DFT results

According to PBE+D3(BJ), a neutral Bi vacancy (site 6 of 6) in Bi6Te5Se [P3m1] (36-atom cell) (remark: doubtful: the moment doesn't fit the electron count, so bands are partly filled on this k-mesh) has a net spin moment of the cell of 0.875 μB and a largest spin moment on one atom of 0.080 μB.
According to LDA (VWN), N substituting for O (N_O) (site 4 of 4) in BaSrTi₂O₆ (BST50) [P4mm] (dopant: N, 16.7%) has a net spin moment of the cell of 1 μB and a largest spin moment on one atom of 0.506 μB.